Simulation summary

[DFT-r2SCAN] monoclinic GdNbO4 (gadolinium niobate) (P2/c): highest spin moment of any atom = 6.932 μB
[DFT-r2SCAN] Al4PAsSb2 (R3m), neutral Sb vacancy (site 1 of 2), 32-atom cell: highest spin moment of any atom = 0.080 μB
[DFT-r2SCAN] Cu3O2F2 (P21/c), (010) surface, 6.0 Å film (remark: doubtful: two programs disagree under PBEsol): highest spin moment of any atom = 0.693 μB
[HSE12s] HfZrV2Se8 (C2/m), sheet, 1 layer: highest spin moment of any atom = 1.801 μB
[DFT-r2SCAN] rhombohedral ordered In0.5Ga0.5MnO3 (R3): highest spin moment of any atom = 4.123 μB
[DFT-PBEsol] CdVO3 (Pnma): highest spin moment of any atom = 0.741 μB
[r²SCAN+rVV10] rhombohedral LiLa2FeO6 (R-3), tungsten replacing iron (W(Fe)), 1 in 4 (remark: not the ground state; doubtful: the run may have ended in a false, metastable or unconverged electronic or spin state): highest spin moment of any atom = 2.214 μB
[DFT-HSE06] rhombohedral PdCo2RhO6 (R3): highest spin moment of any atom = 2.686 μB
[DFT-r2SCAN] tetragonal LaCoSb2 (P4/nmm), (100) face, 6.5 Å film: highest spin moment of any atom = 1.939 μB
[DFT-PBEsol] monoclinic SrZn2F6 (C2/m), neutral zinc monovacancy (V(Zn)), 36-atom cell: highest spin moment of any atom = 0.224 μB
[r²SCAN+D3(BJ)] Hf2Sn2PtSe10, arsenic replacing selenium (As(Se)) (site 3 of 10) in a sheet, 5% As: highest spin moment of any atom = 0.214 μB
[DFT-PBEsol] wadsleyite (magnesium orthosilicate) (Imma), niobium replacing silicon (Nb(Si)), 1 in 4 (remark: doubtful: two programs disagree under PBEsol): highest spin moment of any atom = 0.658 μB